Computed values

We ran DFT-r2SCAN on Rb2RhCo2S4 in No. 69 and found that its volume is 22.7 Å3/atom.
We ran PET-OMAD-S (machine-learned potential) on the (001) surface of TaNbC2 in No. 141 (film 4.4 angstroms in thickness) and found that its γ_surf is 1.71 J/m^2.
When the (100) surface of Mg2LaPt2 in No. 139 (film 8.1 angstroms in thickness) is calculated with DFT-HSE06, the calculated E_gap is 0.00 eV.
When a neutral He interstitial defect (He_i) in InSbCl6 in No. 149 (24-atom host supercell) is calculated with r2SCAN+D3(BJ), the largest displacement magnitude among host-lattice atoms is 0.103 Å.
We ran DFT-HSE06 on RuSeTe in No. 14 and found that its cell length a is 6.380 Å, its lattice parameter b is 6.178 Å, its lattice parameter c is 6.390 Å, its calculated density is 8.394 g/cm^3, its average nearest-neighbor distance ⟨dNN⟩ is 2.526 Å and its angle between the a and c axes of the conventional cell is 104.9 °.
We ran MACE-MPA-0 (machine-learned potential) on Pd4Cu3In2 in No. 12 and found that its volume is 15.4 Å3/atom.
We ran rVV10 on neutral Zr on the Hf site (ZrHf) in Hf2ZrTaS8 in No. 12 (36-atom host supercell) and found that its near-Fermi-level density of states (DOS, window half-width ≈ 0.4 eV) is 0.322 states/eV per atom.
We ran DFT-r2SCAN on a neutral Y vacancy (VY) (next to 12 Co and 4 Y) in MgY3Co8 in No. 160 (36-atom host supercell) and found that its near-Fermi-level density of states (DOS, window half-width ≈ 0.4 eV) is 0.764 states/eV per atom, its spin polarisation of the electronic states near the Fermi level is -53.72 %, its total magnetization of the cell is 31.69 μ_B and its largest local spin magnetic moment μ_spin is 1.849 μ_B.
We ran DFT-PBEsol on a K-for-Li substitution (KLi) in Rb2LiCdF6 in No. 225 (1 of 4 replaced) and found that its substitutional energy is 1.31 eV.
When a Ti-for-Sr substitution (TiSr) in B1 SrO (1 of 16 replaced) is calculated with MACE-MPA-0 (machine-learned potential), the substitutional energy is 1.68 eV.
We ran vdW-DF-cx on Pb2ZnO2Cl2 in No. 12 and found that its directional harmonic mean hole mass ⟨1/mh*⟩⁻¹ is 1.096 m₀.
When a neutral Ga vacancy in Sc3ZnGa2 in P4/mmm (24-atom cell) is calculated with DFT-r2SCAN, the near-Fermi-level density of states (DOS, window half-width ≈ 0.4 eV) is 0.616 states/eV per atom.